Computed values

formula & symmetry & case & functional & remark & result \\
\hline
Re3WS4Se4 & - & sheet & DFT (LDA) & - & density of states within about 0.2 eV of the Fermi level 0.339 states/eV per atom \\
B2 LaMg & - & - & MS2 & - & density of states within about 0.2 eV of the Fermi level 0.984 states/eV per atom; mean Fermi velocity 3.658 10⁵ m/s \\
LaPt4Si4Y & Cmmm, no. 65 & - & SCAN & - & density of states within about 0.2 eV of the Fermi level 0.338 states/eV per atom \\
InSbPAs & Pmm2 & - & LAK & - & density of states within about 0.2 eV of the Fermi level 0.246 states/eV per atom; mean Fermi velocity 7.345 10⁵ m/s \\
ordered Sn0.5Ge0.5 & C2/m, no. 12 & +4.5% isotropic strain within the (010) plane & DFT (PBEsol) & - & density of states within about 0.2 eV of the Fermi level 0.460 states/eV per atom; energy relative to the unstrained cell 15.74 meV/atom; mean in-plane stress, positive in tension 0.256 GPa \\
Ca2Ag3Ga3 & Pm & +3% biaxial strain in the (010) plane & LAK & - & density of states within about 0.2 eV of the Fermi level 0.443 states/eV per atom \\
Ir2PdPtSi4 & Pm, no. 6 & - & optB86b-vdW & - & density of states within about 0.2 eV of the Fermi level 0.172 states/eV per atom \\
Zr2CN & P4/mmm & - & DFT (PBEsol) & - & density of states within about 0.2 eV of the Fermi level 0.251 states/eV per atom; mean Fermi velocity 8.016 10⁵ m/s \\
MoSi2-type AlAu2 & I4/mmm, no. 139 & - & DFT (r2SCAN) & - & density of states within about 0.2 eV of the Fermi level 0.244 states/eV per atom; mean Fermi velocity 12.20 10⁵ m/s \\
WC-type niobium(III) nitride & P-6m2, no. 187 & +2% uniaxial deformation along [1-100] & DFT (r2SCAN) & - & density of states within about 0.2 eV of the Fermi level 0.083 states/eV per atom; energy relative to the unstrained cell 6.700 meV/atom; uniaxial stress, positive in tension 9.859 GPa \\
ordered GaAs0.5Sb0.5 & P-4m2, no. 115 & - & optB88-vdW & doubtful: the k-mesh, or the interpolation on it, may be too coarse & density of states within about 0.2 eV of the Fermi level 0.411 states/eV per atom \\
IrRh2Al3 & Cmmm & - & WC & - & density of states within about 0.2 eV of the Fermi level 0.304 states/eV per atom \\